Sn<sub>2</sub>Se<sub>3</sub> (P-3m1, no. 164); optB88-vdW; mean atomic volume 27.8 A^3/atom
UIr<sub>2</sub>Ge<sub>2</sub> (P4/nmm, no. 129); DFT (LDA) (remark: not the ground state; doubtful); mean atomic volume 16.9 A^3/atom
YScTa<sub>2</sub>Ir<sub>4</sub>Sb<sub>3</sub>P (Pm, no. 6); hybrid DFT (HSE06); mean atomic volume 20.0 A^3/atom
HfTiZr<sub>4</sub>N<sub>2</sub> (C2/m, no. 12); DFT (r2SCAN); mean atomic volume 17.5 A^3/atom
ZnCdHg<sub>8</sub>S<sub>4</sub>Se<sub>6</sub> (C222, no. 21); Stillinger-Weber (force field); mean atomic volume 26.3 A^3/atom
Ba<sub>4</sub>C<sub>4</sub>BrCl (C2, no. 5); TM; mean atomic volume 26.6 A^3/atom
HfTi<sub>6</sub>Sn<sub>4</sub> (R-3m, no. 166); PET-OMat-S (machine-learned potential); mean atomic volume 19.3 A^3/atom
Al<sub>2</sub>SiTe (I-42d, no. 122); DFT (r2SCAN); mean atomic volume 26.4 A^3/atom